Task: estimate the harmonic transition-state theory on RPBE//rev-vdW-DF2 result for the reaction SiFCH3* → SiCH3* + F* on Si-terminated TaSi2(10-12) (remark: the surface itself rearranges).
Answer: log10 k<sub>f</sub>(200 °C) in s⁻¹ 7.9, log10 k<sub>f</sub>(300 °C) in s⁻¹ 8.7, log10 k<sub>f</sub>(400 °C) in s⁻¹ 9.3 and log10 k<sub>b</sub> (s⁻¹ per site, unit coverages) at 300 °C 6.0

Q: What does harmonic transition-state theory on RPBE//rev-vdW-DF2 give for the reaction C2H2* → CHC* + H* on Si-terminated NbSi2(10-12)?
A: The log10 k<sub>f</sub>(200 °C) in s⁻¹ is 3.0, the log10 k<sub>f</sub>(300 °C) in s⁻¹ is 4.8, the log10 k<sub>f</sub>(400 °C) in s⁻¹ is 6.0, the log10 k<sub>b</sub> (s⁻¹ per site, unit coverages) at 300 °C is 4.2 and the log10 of the reactive sticking coefficient at 300 °C is 0.0.

Task: estimate the harmonic transition-state theory on rev-vdW-DF2 result for the reaction AlCl3* + ScI3* → AlCl3I* + ScI2* on the Al/Sc-terminated Al3Sc(111) surface (remark: this method missed its lab check on barriers; only an estimate, as no saddle converged; further bonds break past the saddle).
Answer: base-10 logarithm of the per-site forward rate constant in s⁻¹ at 200 °C and unit coverages -1.3, base-10 logarithm of the per-site forward rate constant in s⁻¹ at 300 °C and unit coverages 1.3, base-10 logarithm of the per-site forward rate constant in s⁻¹ at 400 °C and unit coverages 3.0 and log10 k<sub>b</sub> (s⁻¹ per site, unit coverages) at 300 °C 13.1

Task: estimate the harmonic transition-state theory on r2SCAN+rVV10//rev-vdW-DF2 result for the bond scission of adsorbed CH<sub>3</sub>NCH that gives CH<sub>3</sub>N* and CH* on the Al-terminated (110) surface of Al<sub>3</sub>Ta (remark: the same calculation in rev-vdW-DF2 missed its lab check on barriers).
Answer: log10 k<sub>f</sub>(200 °C) in s⁻¹ 2.5, log10 k<sub>f</sub>(300 °C) in s⁻¹ 4.4, log10 k<sub>f</sub>(400 °C) in s⁻¹ 5.6 and log10 k<sub>b</sub> (s⁻¹ per site, unit coverages) at 300 °C -1.5